Simulation summary

With rev-vdW-DF2, we obtain for SiBr3Cl* → SiBr2Cl* + Br* on the Mo/Si-terminated (110) surface of tetragonal MoSi2 (remark: the barrier may be too low, as DFT didn't follow the whole path) a Si-Br separation at the saddle point for the dissociating bond of 3.77 Å, an absolute value of the transition-state imaginary frequency, frozen slab of 19 1/cm, a transition-state net Bader charge of the adsorbate of -0.93 e and an E_ZPE(TS) − E_ZPE(IS) of 0.00 eV.